First-principles data

## isolated system of one neutral chromium atom and one neutral iodine atom, collision: head-on, energy: CM frame, electronic state: lowest found
scalar-relativistic PBE0 results
remark: not checked against measurements
classical turning point at 1000 eV: 0.616 Å
classical turning point at 3000 eV: 0.4378 Å

## isolated system of one neutral beryllium atom and one neutral fluorine atom, collision: head-on, energy: CM frame, electronic state: lowest found
scalar-relativistic MP2 results
remark: not checked against measurements
classical turning point at 1 eV: 0.959 Å
classical turning point at 3 eV: 0.927 Å
classical turning point at 10 eV: 0.847 Å
classical turning point at 30 eV: 0.724 Å
classical turning point at 100 eV: 0.537 Å
classical turning point at 300 eV: 0.3342 Å

## isolated system of one neutral iron atom and one neutral xenon atom, collision: head-on, energy: CM frame, electronic state: lowest found
scalar-relativistic MP2 results
remark: not checked against measurements
classical turning point at 3 eV: 2.044 Å
classical turning point at 10 eV: 1.683 Å
classical turning point at 30 eV: 1.410 Å
classical turning point at 300 eV: 0.872 Å
classical turning point at 1000 eV: 0.624 Å

## isolated system of one neutral boron atom and one neutral iridium atom, collision: head-on, energy: CM frame, electronic state: lowest found
scalar-relativistic r2SCAN results
remark: not checked against measurements
classical turning point at 1000 eV: 0.4206 Å
classical turning point at 3000 eV: 0.2754 Å

## isolated system of one neutral palladium atom and one neutral lead atom, collision: head-on, energy: CM frame, electronic state: lowest found
scalar-relativistic Hartree-Fock results
remark: not checked against measurements; lacks spin-orbit coupling, which matters here
classical turning point at 1 eV: 2.182 Å
classical turning point at 3 eV: 2.023 Å
classical turning point at 10 eV: 1.795 Å
classical turning point at 30 eV: 1.557 Å
classical turning point at 100 eV: 1.277 Å

## an isolated pair of neutral S and Sc atoms, lowest electronic state found, head-on collision, by centre-of-mass energy
scalar-relativistic LDA results
remark: not checked against measurements
classical turning point at 1000 eV: 0.4518 Å
classical turning point at 3000 eV: 0.2944 Å

## isolated system of one neutral platinum atom and one neutral bismuth atom, collision: head-on, energy: CM frame, electronic state: lowest found
scalar-relativistic LDA results
remark: not checked against measurements
classical turning point at 300 eV: 1.059 Å
classical turning point at 1000 eV: 0.805 Å
classical turning point at 3000 eV: 0.604 Å

## isolated system of one neutral xenon atom and one neutral iridium atom, collision: head-on, energy: CM frame, electronic state: lowest found
scalar-relativistic MP2 results
remark: not checked against measurements; lacks spin-orbit coupling, which matters here
classical turning point at 1 eV: 2.144 Å
classical turning point at 3 eV: 1.996 Å
classical turning point at 10 eV: 1.787 Å
classical turning point at 30 eV: 1.550 Å
classical turning point at 100 eV: 1.277 Å

## isolated system of one neutral scandium atom and one neutral lanthanum atom, collision: head-on, energy: CM frame, electronic state: lowest found
scalar-relativistic ωB97M-V results
remark: not checked against measurements
classical turning point at 1 eV: 2.008 Å
classical turning point at 3 eV: 1.891 Å
classical turning point at 10 eV: 1.687 Å
classical turning point at 30 eV: 1.430 Å
classical turning point at 100 eV: 1.128 Å
classical turning point at 300 eV: 0.864 Å

## isolated system of one neutral iodine atom and one neutral cesium atom, collision: head-on, energy: CM frame, electronic state: lowest found
scalar-relativistic LDA results
remark: not checked against measurements
classical turning point at 1 eV: 2.315 Å
classical turning point at 3 eV: 2.217 Å
classical turning point at 10 eV: 2.003 Å
classical turning point at 30 eV: 1.708 Å
classical turning point at 100 eV: 1.344 Å
classical turning point at 300 eV: 1.034 Å

## isolated system of one neutral tin atom and one neutral bismuth atom, collision: head-on, energy: CM frame, electronic state: lowest found
scalar-relativistic LDA results
remark: not checked against measurements; lacks spin-orbit coupling, which matters here
classical turning point at 1 eV: 2.022 Å
classical turning point at 3 eV: 1.943 Å
classical turning point at 10 eV: 1.779 Å
classical turning point at 30 eV: 1.560 Å
classical turning point at 100 eV: 1.287 Å

## isolated system of one neutral vanadium atom and one neutral niobium atom, collision: head-on, energy: CM frame, electronic state: lowest found
scalar-relativistic CCSD(T) results
remark: not checked against measurements; less sure, as one determinant describes the pair poorly
classical turning point at 300 eV: 0.799 Å